r2SCAN+rVV10 run on cubic scandium oxide (110)/tetragonal hafnium oxide (100) finished: work of separation per unit area = 3.11 J m⁻², shortest interatomic distance across the interface = 2.03 Å, interfacial dipole energy = -0.610 eV
r2SCAN+rVV10 with HSE06 band edges run on orthorhombic strontium pyrotantalate (010) grown on cubic gallium nitride (110) finished: valence band lineup (Sr₂Ta₂O₇ measured from GaN) = -1.30 eV, conduction band lineup (Sr₂Ta₂O₇ measured from GaN) = 0.0503 eV
r2SCAN+rVV10 run on hexagonal rhenium(101̄1)/rhombohedral RbLaO₂(101̄4), coincidence cell 2 (remark: this method failed a lab check: work of separation) finished: work of separation per unit area = 1.47 J m⁻²
r2SCAN+rVV10 with HSE06 band edges run on hexagonal LiPd(101̄1) contact to trigonal calcium metaantimonate (112̄0) (remark: this method failed a lab check: a barrier's change between two metals on one substrate) finished: E_c − E_F at the interface = 1.63 eV, E_F − E_v at the interface = 3.17 eV